With DFT-r2SCAN, we obtain for Sc2Pt2Si in C2/c, No. 15 a CIELAB lightness of 75, an a* of 2, a CIELAB b* (+ yellow, − blue) of 7 and a colour coordinate C* (CIELAB) of 7.

With DFT-r2SCAN, we obtain for CaLa2Cu9 in R-3m, No. 166 a ratio of absorption cross-section to particle volume for a small sphere suspended in water at wavelengths of 400 to 700 nm of 21 μm²/μm³ and a ratio of absorption cross-section to particle volume for a small sphere suspended in water at wavelengths of 700 to 1350 nm of 3.7 μm²/μm³.

With DFT-r2SCAN, we obtain for the 119Sn Mössbauer spectrum of Sr2SnO2Se2 in C2/m a δ_IS (Sn, rel. to CaSnO3 or SnO2) of 0.90 mm/s, a tin quadrupole splitting Δ of 1.97 mm/s, an EFG tensor eigenvalue V_zz for Sn of -23.8 ×10²¹ V/m² and an asymmetry parameter of the electric field gradient at Sn of 0.01.

Calculations on CaRhTeO6 in P312, No. 149 with DFT-r2SCAN yield a Pugh's ductility index (B/G) of 2.03, a longitudinal speed of sound of 5.97 km s⁻¹, a sound velocity v_T (shear mode) of 3.25 km s⁻¹, a mean sound velocity v_m of 3.63 km s⁻¹, a characteristic Debye temperature Θ of 460 K and a minimum phonon thermal conductivity of 1.3 W m⁻¹ K⁻¹.

With DFT-r2SCAN, we obtain for Rb2CaZn3F12 in R-3m a magnetic moment per atom of 0.11 μ_B/atom.

With DFT-r2SCAN, we obtain for Y5As4P in I4/m, No. 87 (remark: metallic, and in good metals electrons carry most of the heat) an electronic thermal conductivity κ_e at 300 K estimated using the Wiedemann-Franz law of 19 W m⁻¹ K⁻¹, a Pugh's ductility index (B/G) of 1.43, a longitudinal speed of sound of 5.52 km s⁻¹, a sound velocity v_T (shear mode) of 3.32 km s⁻¹, a mean sound velocity v_m of 3.67 km s⁻¹, a characteristic Debye temperature Θ of 377 K and a minimum phonon thermal conductivity of 0.81 W m⁻¹ K⁻¹.

With r2SCAN+U, we obtain for MgMnSiO5 in P-1, No. 2 an electron mass 16° off the c-axis of 6.3 m_e, an electron effective mass along a direction 7° from [100] of 9.8 m_e and an electron effective mass m* along a direction tilted 11° from the reciprocal axis b* of 15 m_e.

Calculations on Cs2ZnTe2 in Ibam, No. 72 with r2SCAN+rVV10 yield an EFG tensor eigenvalue V_zz for Cs of -3.79 ×10²¹ V/m², an asymmetry parameter of the electric field gradient at Cs of 0.89, a Cs quadrupolar coupling magnitude of 0.314 MHz, a highest nuclear quadrupole resonance frequency of cesium of 0.062 MHz, an EFG tensor eigenvalue V_zz for Zn of 0.84 ×10²¹ V/m² and an asymmetry parameter of the electric field gradient at Zn of 1.

Calculations on Ti3TeI4Br3 in P3m1, No. 156 with r2SCAN+U+rVV10 yield an EFG tensor eigenvalue V_zz for Br of -17.3 ×10²¹ V/m², an asymmetry parameter of the electric field gradient at Br of 0.48, a Br quadrupolar coupling magnitude of 129 MHz and a highest nuclear quadrupole resonance frequency of bromine of 67.1 MHz.

Calculations on Co2NiGe in P4/mmm, No. 123 with DFT-r2SCAN yield a number of electrons in occupied 3d states per Co atom of 7.8, a barycentre of the filled part of the Co 3d band referenced to the Fermi energy of -2.52 eV, a number of electrons in occupied 3d states per Ni atom of 8.9, a barycentre of the filled part of the Ni 3d band referenced to the Fermi energy of -2.01 eV, a number of electrons in occupied 4s states per Ge atom of 1.5 and a barycentre of the filled part of the Ge 4s band referenced to the Fermi energy of -9.78 eV.

Calculations on Sr3Pd2Ga3 in Cmcm, No. 63 with DFT-r2SCAN yield a Sr 4d PDOS at E_F (states/eV/Sr atom) of 0.34, a Pd 4d PDOS at E_F (states/eV/Pd atom) of 0.17, a Ga 4s PDOS at E_F (states/eV/Ga atom) of 0.037 and a Ga 4p PDOS at E_F (states/eV/Ga atom) of 0.65.

With DFT-r2SCAN, we obtain for Ca3Mg in P4/mmm, No. 123 an average partial charge on calcium by Bader partitioning of 0.66 e and an average partial charge on magnesium by Bader partitioning of -1.99 e.